According to PBE+D3(BJ), MgH4ZnO4 (P2/m, No. 10) (+1.2% biaxial strain in the (100) plane) has a strain component in the direction normal to (100) of -0.615 %.
At the PBE level, CoCuIn3 intermetallic (P3m1, No. 156) (+1% biaxial strain in the (11-20) plane) shows a mean atomic volume of 19.0 Å³ per atom.